optB88-vdW//rev-vdW-DF2 run on the reaction MoH2(EtCp)2(g) + 4 H2(g) → Mo(s) + 7 C2H4(g) (remark: this method missed its lab check, putting depositions too far uphill) finished: ΔE_elec of reaction = 2.27 eV, Gibbs free energy change at 200 °C for gaseous reactants and products each at 1 bar = 0.30 eV, Gibbs free energy change at 300 °C for gaseous reactants and products each at 1 bar = -0.20 eV, Gibbs free energy change at 400 °C for gaseous reactants and products each at 1 bar = -0.67 eV
rev-vdW-DF2 run on reaction WCl5(g) + 9/2 SiH2I2(g) → WSi2(s) + 5/2 SiCl2(g) + 9 HI(g) (remark: this method missed its lab check, putting depositions too far uphill) finished: ΔE_elec of reaction = 4.86 eV, Gibbs free energy change at 200 °C for gaseous reactants and products each at 1 bar = 0.72 eV, Gibbs free energy change at 300 °C for gaseous reactants and products each at 1 bar = -0.03 eV, Gibbs free energy change at 400 °C for gaseous reactants and products each at 1 bar = -0.79 eV
optB88-vdW//rev-vdW-DF2 run on the reaction Co(CH2CHCH2)(CO)3(g) + 2 Al(CH3)2Cl(g) → CoAl(s) + Al(CH3)Cl2(g) + CH3CHCH2(g) + 3/2 C2H4(g) + 3 CO(g) + H2(g) (remark: this method missed its lab check, putting depositions too far uphill) finished: ΔE_elec of reaction = 2.57 eV, Gibbs free energy change at 200 °C for gaseous reactants and products each at 1 bar = -0.41 eV, Gibbs free energy change at 300 °C for gaseous reactants and products each at 1 bar = -0.95 eV, Gibbs free energy change at 400 °C for gaseous reactants and products each at 1 bar = -1.50 eV
RPBE//rev-vdW-DF2 run on reaction Ta(CH3O)5(g) + 4 [AlCl3]2(g) + 7 H2(g) → Al3Ta(s) + 5 Al(CH3O)Cl2(g) + 14 HCl(g) (remark: this method missed its lab check, putting depositions too far uphill) finished: ΔE_elec of reaction = 15.76 eV, Gibbs free energy change at 200 °C for gaseous reactants and products each at 1 bar = 10.20 eV, Gibbs free energy change at 300 °C for gaseous reactants and products each at 1 bar = 9.07 eV, Gibbs free energy change at 400 °C for gaseous reactants and products each at 1 bar = 7.96 eV
r2SCAN+rVV10//rev-vdW-DF2 run on the reaction RhH(PF3)4(g) + SiH3CH3(g) → RhSi(s) + 4 PF3(g) + 3/2 H2(g) + CH4(g) (remark: this method missed its lab check, putting depositions too far uphill) finished: ΔE_elec of reaction = 0.65 eV, Gibbs free energy change at 200 °C for gaseous reactants and products each at 1 bar = -2.58 eV, Gibbs free energy change at 300 °C for gaseous reactants and products each at 1 bar = -3.20 eV, Gibbs free energy change at 400 °C for gaseous reactants and products each at 1 bar = -3.81 eV
RPBE//rev-vdW-DF2 run on reaction 1/2 [RhCl3]2(g) → Rh(s) + 3/2 Cl2(g) (remark: this method missed its lab check, putting depositions too far uphill) finished: ΔE_elec of reaction = 1.12 eV, Gibbs free energy change at 200 °C for gaseous reactants and products each at 1 bar = 0.58 eV, Gibbs free energy change at 300 °C for gaseous reactants and products each at 1 bar = 0.48 eV, Gibbs free energy change at 400 °C for gaseous reactants and products each at 1 bar = 0.37 eV
r2SCAN+rVV10//rev-vdW-DF2 run on reaction Ru(dmpd)2(g) + 7 N2H4(g) → Ru(s) + 14 HCN(g) + 18 H2(g), dmpd: 2,4-dimethylpentadienyl (remark: this method missed its lab check, putting depositions too far uphill) finished: ΔE_elec of reaction = 20.23 eV, Gibbs free energy change at 200 °C for gaseous reactants and products each at 1 bar = -0.66 eV, Gibbs free energy change at 300 °C for gaseous reactants and products each at 1 bar = -4.01 eV, Gibbs free energy change at 400 °C for gaseous reactants and products each at 1 bar = -7.41 eV
optB88-vdW//rev-vdW-DF2 run on reaction Ti(N(CH3)2)4(g) + Si2H6(g) → TiSi2(s) + 4 CH3NCH2(g) + 5 H2(g) (remark: this method missed its lab check, putting depositions too far uphill) finished: ΔE_elec of reaction = 4.91 eV, Gibbs free energy change at 200 °C for gaseous reactants and products each at 1 bar = -0.13 eV, Gibbs free energy change at 300 °C for gaseous reactants and products each at 1 bar = -1.02 eV, Gibbs free energy change at 400 °C for gaseous reactants and products each at 1 bar = -1.91 eV
rev-vdW-DF2 run on reaction 3/4 [Al(N(CH3)2)3]2(g) + IrCl(CO)3(g) → IrAl(s) + 1/2 Al(N(CH3)2)Cl2(g) + 4 CH3NCH2(g) + 3 CO(g) + 2 H2(g) (remark: this method missed its lab check, putting depositions too far uphill) finished: ΔE_elec of reaction = 6.20 eV, Gibbs free energy change at 200 °C for gaseous reactants and products each at 1 bar = -0.29 eV, Gibbs free energy change at 300 °C for gaseous reactants and products each at 1 bar = -1.45 eV, Gibbs free energy change at 400 °C for gaseous reactants and products each at 1 bar = -2.61 eV
r2SCAN+rVV10//rev-vdW-DF2 run on the reaction Mo(C6H6)2(g) + 2 SiHCl3(g) + 2 H2(g) → MoSi2(s) + 2 C6H6(g) + 6 HCl(g) (remark: this method missed its lab check, putting depositions too far uphill) finished: ΔE_elec of reaction = 1.75 eV, Gibbs free energy change at 200 °C for gaseous reactants and products each at 1 bar = -0.30 eV, Gibbs free energy change at 300 °C for gaseous reactants and products each at 1 bar = -0.73 eV, Gibbs free energy change at 400 °C for gaseous reactants and products each at 1 bar = -1.15 eV
rev-vdW-DF2 run on reaction Co(iPr-dad)2(g) + 2 SiH3N(CH3)2(g) → CoSi2(s) + 2 HN(CH3)2(g) + 10/3 CH3CCH(g) + 2 CH3CN(g) + C2H4(g) + 19/3 H2(g) + N2(g), iPr-dad: 1,4-diisopropyl-1,4-diazabutadiene (remark: this method missed its lab check, putting depositions too far uphill) finished: ΔE_elec of reaction = 9.69 eV, Gibbs free energy change at 200 °C for gaseous reactants and products each at 1 bar = -0.75 eV, Gibbs free energy change at 300 °C for gaseous reactants and products each at 1 bar = -2.62 eV, Gibbs free energy change at 400 °C for gaseous reactants and products each at 1 bar = -4.48 eV
r2SCAN+rVV10//rev-vdW-DF2 run on reaction Ru(acac)2(CO)2(g) + 8/3 SiH2I2(g) → RuSi(s) + SiI4(g) + 2 CH3CHO(g) + 4/3 CH3CCH(g) + 2/3 SiI2(g) + 4 CO(g) + 3 H2(g), acac: acetylacetonate (remark: this method missed its lab check, putting depositions too far uphill) finished: ΔE_elec of reaction = 8.51 eV, Gibbs free energy change at 200 °C for gaseous reactants and products each at 1 bar = 1.85 eV, Gibbs free energy change at 300 °C for gaseous reactants and products each at 1 bar = 0.62 eV, Gibbs free energy change at 400 °C for gaseous reactants and products each at 1 bar = -0.60 eV
rev-vdW-DF2 run on reaction 2 Co(acac)2(g) + 9 Al(N(CH3)2)3(g) → Co2Al9(s) + 4 CH3CHCH2(g) + 19 CH3NCH2(g) + 4 C2H4(g) + 8 HCN(g) + 8 CO(g) + 47/2 H2(g), acac: acetylacetonate (remark: this method missed its lab check, putting depositions too far uphill) finished: ΔE_elec of reaction = 56.27 eV, Gibbs free energy change at 200 °C for gaseous reactants and products each at 1 bar = 8.89 eV, Gibbs free energy change at 300 °C for gaseous reactants and products each at 1 bar = 0.68 eV, Gibbs free energy change at 400 °C for gaseous reactants and products each at 1 bar = -7.57 eV
RPBE//rev-vdW-DF2 run on reaction Cu(dmap)2(g) + 2 Al(C2H5)3(g) → CuAl2(s) + Hdmap(g) + CH3N(CH3)CH2C(CH3)O(g) + 6 C2H4(g) + 3 H2(g), Hdmap: 1-dimethylamino-2-propanol, dmap: 1-dimethylamino-2-propoxide (remark: this method missed its lab check, putting depositions too far uphill) finished: ΔE_elec of reaction = 3.08 eV, Gibbs free energy change at 200 °C for gaseous reactants and products each at 1 bar = -3.13 eV, Gibbs free energy change at 300 °C for gaseous reactants and products each at 1 bar = -4.23 eV, Gibbs free energy change at 400 °C for gaseous reactants and products each at 1 bar = -5.33 eV
RPBE//rev-vdW-DF2 run on the reaction 2 Rh(acac)(CO)2(g) + 9 AlH(CH3)2(g) → Rh2Al9(s) + 2 CH3CCC(CH3)O(g) + 8 C2H2(g) + 6 CO(g) + 49/2 H2(g), acac: acetylacetonate (remark: this method missed its lab check, putting depositions too far uphill) finished: ΔE_elec of reaction = 25.82 eV, Gibbs free energy change at 200 °C for gaseous reactants and products each at 1 bar = 5.54 eV, Gibbs free energy change at 300 °C for gaseous reactants and products each at 1 bar = 2.14 eV, Gibbs free energy change at 400 °C for gaseous reactants and products each at 1 bar = -1.28 eV
r2SCAN+rVV10//rev-vdW-DF2 run on reaction NbBr5(g) + Si2Cl6(g) + 11/2 H2(g) → NbSi2(s) + 5 HBr(g) + 6 HCl(g) (remark: this method missed its lab check, putting depositions too far uphill) finished: ΔE_elec of reaction = 6.77 eV, Gibbs free energy change at 200 °C for gaseous reactants and products each at 1 bar = 4.18 eV, Gibbs free energy change at 300 °C for gaseous reactants and products each at 1 bar = 3.65 eV, Gibbs free energy change at 400 °C for gaseous reactants and products each at 1 bar = 3.14 eV